{"formula": "non-crystalline SiO₂ with 4.1 surface OH groups per square nanometer", "case": "RuO4 adsorbed on a full inhibitor layer of butyltrihydroxysilane (bound by Si(nBu)(OH)3 + H* → SiC4H11O2* + H2O; 2.8 per nm²), less one molecule per cell,, cell footprint 1.45 nm²", "xc": "r2SCAN+rVV10", "remark": "not checked against measurements; one patch of a glass that a learned potential made; the slab has a lower form", "energy of molecular adsorption, with negative values meaning bound [eV]": -0.74}
{"formula": "TiN(111), with a full layer of O in the places of the next N, and H on one O in three, carrying the product of O-H* + RuO4 → O* and (RuO4·H)*", "case": "H2 adsorbed, 0.93 nm² cell", "xc": "rev-vdW-DF2//r2SCAN+rVV10", "remark": "not checked against measurements; a structure isn't fully relaxed; includes a rearrangement of the surface; the adsorbed molecule has a nearly broken bond; the reference surface relaxed to a lower form", "energy of molecular adsorption, with negative values meaning bound [eV]": -0.98}
{"formula": "clean Mo(110) surface", "case": "bis(acetylacetonato)dioxomolybdenum adsorbed on a full inhibitor layer of acetic acid (bound by AcOH → C2H3O* + O* + ½ H2; 3.9 per nm²), less one molecule per cell,, cell footprint 1.54 nm²", "xc": "optB88-vdW//r2SCAN+rVV10", "remark": "not checked against measurements", "energy of molecular adsorption, with negative values meaning bound [eV]": -3.20}
{"formula": "clean W(110) surface", "case": "methoxo(methyl)bis(methylcyclopentadienyl)hafnium adsorbed on a full inhibitor layer of butylphosphonic acid (bound by BuPO3H2 → PC4H10O3* + ½ H2; 5.4 per nm²), less one molecule per cell,, cell footprint 1.48 nm²", "xc": "rev-vdW-DF2//r2SCAN+rVV10", "remark": "not checked against measurements; the reference layer relaxed to a lower form", "energy of molecular adsorption, with negative values meaning bound [eV]": -0.58}